{"formula": "clean m-ZrO2(-111)", "case": "surface Zr atom (bonded to 6 O, and to O of the adsorbate; 1.3 Å below the adsorbate-free surface's top heavy atom) beside intact adsorbed EtOH, areal coverage of 0.75 per square nanometer", "xc": "r2SCAN ΔSCF on r2SCAN+rVV10 geometries", "remark": "its lab check passed, but had no case like this; less sure for a transition metal in a compound", "core-level Zr 3d5/2 binding-energy shift (relative to the substrate's own line) [eV]": 0.05, "initial-state part of the Zr 3d5/2 shift (relative to the substrate's own line) [eV]": -0.03, "final-state (screening) part of the Zr 3d5/2 shift (relative to the substrate's own line) [eV]": 0.08}